First-principles data

Ca2MgZn3Ge4 (space group P-4m2)
functional: r²SCAN
colour parameter L*: 74
CIELAB a*: 2
b* value: -8
metric chroma C*ab: 8

tetragonal LaNbGa (space group P4/nmm)
functional: r²SCAN
main component Vzz of the EFG tensor at La: -3.80 ×10²¹ V/m²
electric field gradient asymmetry η at the lanthanum nucleus: 0.00
La NQCC (absolute value): 18.9 MHz
highest NQR transition frequency for La: 4.05 MHz
main component Vzz of the EFG tensor at Nb: -1.99 ×10²¹ V/m²
electric field gradient asymmetry η at the niobium nucleus: 0.00

tetragonal LaPtAgAl₂ (space group P4/nmm)
functional: r²SCAN
density of states at the Fermi energy including spin-orbit interaction: 0.62 per eV per atom

monoclinic KCdFe₂Br₈ (space group C2/m)
functional: r2SCAN+U+rVV10
main component Vzz of the EFG tensor at Fe: 11.4 ×10²¹ V/m²
electric field gradient asymmetry η at the iron nucleus: 0.30

orthorhombic La₂Rh₆GeB (space group Pmmn)
functional: r²SCAN
calculated energy gap: 0.00 eV

monoclinic Y₄CuIn (space group P2₁/m)
functional: r²SCAN
calculated energy gap: 0.00 eV

CsZnIn2Br5 (space group I4/mcm)
functional: r2SCAN+rVV10
E above hull: 3 meV/atom
E_coh per atom: 2.83 eV/atom
density: 4.72 g/cc

La2CrO2Se2 (space group P-1)
functional: r²SCAN
shear modulus: 36.2 GPa
Young modulus: 94.0 GPa
Poisson ratio: 0.30
density: 6.12 g/cc
bulk modulus −V(∂P/∂V): 75.7 GPa
elastic anisotropy (universal index): 0.76

tetragonal V₅W₂Fe (space group I4/mmm)
functional: r²SCAN
density of states at the Fermi energy including spin-orbit interaction: 0.70 per eV per atom
cohesive energy with SOC: 5.41 eV/atom

monoclinic LaVF₅ (space group C2/c)
functional: r2SCAN+U
closest V–F contact distance: 2.05 Å
closest La–F contact distance: 2.27 Å

trigonal V₆C₂N (space group P3̄1m)
functional: r²SCAN
absorption cross section per unit volume of a small sphere in water from 400 to 700 nm: 11 μm²/μm³
absorption cross section per unit volume of a small sphere in water from 700 to 1350 nm: 3.9 μm²/μm³

monoclinic ordered Sn₀.₅Ge₀.₅S₂ (space group C2/m)
functional: r2SCAN+rVV10
shear modulus: 24.4 GPa
Young modulus: 60.4 GPa
Poisson ratio: 0.24
density: 4.12 g/cc
bulk modulus −V(∂P/∂V): 26.2 GPa
elastic anisotropy (universal index): 5.9